monoclinic GeSi (Cm), V_{Si}^0 center (next to 2 Ge and 2 Si), supercell size: 36 atoms, chemical potential limit: Ge-rich; r2SCAN (remark: doubtful: it includes the strain energy of another functional's geometry); formation energy: 3.50 eV
cubic AlSc2Zn (Fm-3m), V_{Zn}^0 center, 32 atoms per supercell, pure elements as reference; PBEsol (remark: doubtful); formation energy: 1.72 eV
rhombohedral aluminum sulfide (R-3c), H_{i}^0 center, supercell size: 40 atoms, chemical potential limit: S-rich; PBE+D3(BJ) (remark: doubtful: it includes the strain energy of another functional's geometry); formation energy: 2.10 eV
wurtzite AlN (P63mc), neutral Al vacancy, under -1.5% of biaxial strain in the (0001) plane, 36-atom cell, N-rich; PET-OMat-S (machine-learned potential); formation energy: 6.63 eV
rhombohedral CHfNZr (R3m), V_{Hf}^0 center, 28 atoms per supercell, pure elements as reference; PBEsol; formation energy: 6.07 eV
spinel zinc gallate (Fd-3m), Ga_{Zn}^0 center, 28 atoms per supercell, pure elements as reference; SevenNet-0 (machine-learned potential); formation energy: 0.39 eV
trigonal HgSSeZn (P3m1), S_{Se}^0 center (next to 4 Zn), 32 atoms per supercell, pure elements as reference; PBEsol; formation energy: -0.20 eV
tetragonal Al2AsSb (P-4m2), V_{As}^0 center, 32 atoms per supercell, pure elements as reference; MACE-MPA-0 (machine-learned potential); formation energy: 3.22 eV
monoclinic Pb6S5Se (P2/m), Se_{S}^0 center (site 3 of 3), 24 atoms per supercell, pure elements as reference; PET-OMAD-S (machine-learned potential); formation energy: 0.05 eV
Cd3SeTe2 (P3m1), neutral Te-on-Se antisite (site 2 of 2), 36-atom cell, from the pure elements; revPBE+D3; formation energy: 0.45 eV
monoclinic AlGa3O6 (Cm), V_{O}^0 center (site 5 of 6), 30 atoms per supercell, pure elements as reference; MACE-MPA-0 (machine-learned potential); formation energy: 5.79 eV
monoclinic GeN4Si2 (P2_1/m), V_{Si}^0 center (site 1 of 2), 28 atoms per supercell, pure elements as reference; PET-OMat-S (machine-learned potential); formation energy: 11.21 eV
AgCu4Al5 (Cm), neutral Cu vacancy (next to 2 Ag, 7 Al and 3 Cu), 30-atom cell, from the pure elements; PBEsol; formation energy: 0.82 eV
monoclinic AlGa6InN8 (Pm), In_{i}^0 center, 32 atoms per supercell, pure elements as reference; r2SCAN+D3(BJ)-ATM (remark: doubtful: it includes the strain energy of another functional's geometry); formation energy: 9.77 eV
trigonal Al2In4P3Sb3 (P3m1), V_{Sb}^0 center (next to 3 Al and 1 In), 36 atoms per supercell, pure elements as reference; LAK (remark: doubtful: it includes the strain energy of another functional's geometry); formation energy: 3.49 eV
cubic AlNi2Ti (Fm-3m), V_{Ni}^0 center, 32 atoms per supercell, pure elements as reference; r2SCAN; formation energy: 1.30 eV
rhombohedral CNTaZr (R3m), V_{N}^0 center, 28 atoms per supercell, pure elements as reference; PBE; formation energy: 2.16 eV
Bi2GeTe4, V_{Ge}^0 center in a sheet, +1% in-plane biaxial strain, 28-atom supercell, referenced to the pure elements; PET-OMat-S (machine-learned potential); formation energy: 0.64 eV
alpha-quartz germanium dioxide (P3_221), V_{Ge}^0 center, supercell size: 27 atoms, chemical potential limit: O-rich; PBEsol (remark: doubtful); formation energy: 7.08 eV
InGaAsSb (R3m), neutral Ga-on-Sb antisite, 28-atom cell, from the pure elements; SevenNet-l3i5+D3(BJ) (machine-learned potential); formation energy: 0.68 eV
tetragonal AlCuPt2 (P4/mmm), V_{Pt}^0 center, 32 atoms per supercell, pure elements as reference; r2SCAN (remark: doubtful: it includes the strain energy of another functional's geometry); formation energy: 2.20 eV
Si4Ge3Sn (P3m1), neutral Ge vacancy (next to 4 Ge), 32-atom cell, from the pure elements; PBE; formation energy: 2.09 eV
Sr2GaSbO6 (I4/m), neutral Sb vacancy, 40-atom cell, from the pure elements; RPBE (remark: doubtful: it includes the strain energy of another functional's geometry); formation energy: 10.80 eV
cubic AlGaNb6 (Pm-3), Al_{Nb}^0 center, 32 atoms per supercell, pure elements as reference; PW91 (remark: doubtful: it includes the strain energy of another functional's geometry); formation energy: -0.48 eV
antifluorite potassium oxide, Cu_{i}^0 center, supercell size: 48 atoms, chemical potential limit: K-rich; PBEsol; formation energy: 2.88 eV
GaAl2Sb3 (P3m1), neutral Ga-on-Al antisite (site 2 of 2), 24-atom cell, from the pure elements; PBE; formation energy: 0.03 eV
hexagonal InSnSr (P6_3/mmc), V_{Sn}^0 center, 36 atoms per supercell, pure elements as reference; r2SCAN; formation energy: 1.49 eV
hexagonal MoN2Zr (P-6m2), Mo_{Zr}^0 center, 36 atoms per supercell, pure elements as reference; PET-MAD-S 1.6 (machine-learned potential); formation energy: 1.81 eV
GeSi5N8 (Pm), neutral N vacancy (site 1 of 8), 28-atom cell, from the pure elements; PET-OMat-S (machine-learned potential); formation energy: 4.57 eV
hexagonal HfN2Zr (P-6m2), V_{Hf}^0 center, 36 atoms per supercell, pure elements as reference; PET-OMat-S (machine-learned potential); formation energy: 3.74 eV
FeCuIr4Se8 (F-43m), neutral Se vacancy (next to 1 Cu and 3 Ir), 28-atom cell, from the pure elements; PBE (remark: not the ground state); formation energy: 2.70 eV
triclinic AlAs6In6P (P1), V_{In}^0 center (site 5 of 6), 28 atoms per supercell, pure elements as reference; PBEsol; formation energy: 3.32 eV